Calculated properties

We ran PBEsol on Pt<sub>2</sub>Si<sub>3</sub> (space group P-3m1, no. 164) and found that its formation energy is -0.39 eV/atom.

We ran PBEsol on HfZrC (space group R3m, no. 160) and found that its formation energy is -0.70 eV/atom.

We ran r2SCAN on RbLiO (space group P4/nmm, no. 129) (remark: doubtful: it includes the strain energy of another functional's geometry) and found that its formation energy is -1.48 eV/atom.

We ran PBE on K<sub>4</sub>ZnP<sub>2</sub> (space group R-3m, no. 166) and found that its formation energy is -0.42 eV/atom.

We ran WC on CdSnSe<sub>2</sub> (space group P-4m2, no. 115) and found that its formation energy is -0.29 eV/atom.

We ran PBEsol on AuAgIn (space group F-43m, no. 216) and found that its formation energy is -0.06 eV/atom.

When Ti<sub>2</sub>AgAl (space group I4/mmm, no. 139) is calculated with LDA (remark: doubtful: it includes the strain energy of another functional's geometry), the formation energy is -0.23 eV/atom.

We ran PBE on TaNb2N3 (space group P-6m2) and found that its formation energy is -1.16 eV/atom.

When RbW3 (space group Fm-3m) is calculated with PBEsol, the formation energy is 1.99 eV/atom.

When CaCuO2 (space group P4/mmm) is calculated with revPBE, the formation energy is -1.64 eV/atom.

When half-Heusler ScAuSn is calculated with r2SCAN, the formation energy is -0.86 eV/atom.

When C15 YAl<sub>2</sub> is calculated with LAK, the formation energy is -0.59 eV/atom. Experiment gives it a formation enthalpy of -151 kJ/mol (298 K).